Calculated properties

rev-vdW-DF2 predicts that the band of the wag of AsH2 bonded to Si (one mode per cell) at the reacting site after the step AsH3(g) → AsH2* + H* (at two bonded surface atoms (bare Si and bare Si)) on Si(110) with adsorbed H covering the rest of the surface (1.3 nm² cell) (remark: not checked against measurements; the product may have lower forms) has an IR intensity per cell with the field normal to the surface of 3.4 km/mol.